Computed values

Crystal; Method; Remark; Result
a-Co₄₈Fe₃₀P₂₂; DFT-r2SCAN; a learned potential made the glass; density ρ 7.65 g/cm3
melt-quenched amorphous Ge₁₂S₁₄.₈Sb₁₄Se₅₉.₂; a learned potential; -; "density ρ 4.215 g/cm3; number density 32.855 atoms/nm³"
amorphous Fe29Co28B26P17; DFT-r2SCAN; a learned potential made the glass; density ρ 6.88 g/cm3
amorphous Sn48Zn37Ge15 oxide; r2SCAN+rVV10; a learned potential made the glass; "density ρ 6.087 g/cm3; E-modulus 111.288 GPa; mean cation coordination number 5.150; mean bond length ⟨d⟩ 2.011 angstrom; formation energy -1.703 eV per atom"
amorphous Si37Ti32Nb31 oxide; r2SCAN+rVV10; a learned potential made the glass; density ρ 3.43 g/cm3
amorphous Ni67Zr33; DFT-r2SCAN; "a learned potential made the glass; some cells are partly ordered"; density ρ 8.10 g/cm3
melt-quenched amorphous Hf₀.₄₇Zr₀.₃₁Ti₀.₂₂O₂; r2SCAN+rVV10; a learned potential made the glass; "density ρ 7.112 g/cm3; E-modulus 138.619 GPa; mean cation coordination number 6.355; mean bond length ⟨d⟩ 2.086 angstrom; formation energy -3.618 eV per atom"
a-Ni₁₂Si₁₂Ta₇₆; DFT-r2SCAN; a learned potential made the glass; "density ρ 14.537 g/cm3; average coordination number Z 12.383; mean bond length ⟨d⟩ 2.894 angstrom; formation energy -0.073 eV per atom"
melt-quenched amorphous As₂₉Ge₂₇Te₄₄; r2SCAN+rVV10; a learned potential made the glass; "density ρ 5.230 g/cm3; E-modulus 24.411 GPa; average coordination number Z 2.840; mean bond length ⟨d⟩ 2.601 angstrom; formation energy 0.071 eV per atom"
melt-quenched amorphous Hf₀.₆₉Ta₀.₃₁O₂.₁₅₅; r2SCAN+rVV10; a learned potential made the glass; "density ρ 9.126 g/cm3; E-modulus 140.239 GPa; mean cation coordination number 6.391; mean bond length ⟨d⟩ 2.073 angstrom; formation energy -3.498 eV per atom"
amorphous Al45La32Hf23 oxide; r2SCAN+rVV10; a learned potential made the glass; "density ρ 5.765 g/cm3; E-modulus 109.720 GPa; mean cation coordination number 5.641; mean bond length ⟨d⟩ 2.162 angstrom; formation energy -3.534 eV per atom"
melt-quenched amorphous Ag₁₅Se₆₀Te₂₅; r2SCAN+rVV10; a learned potential made the glass; density ρ 5.58 g/cm3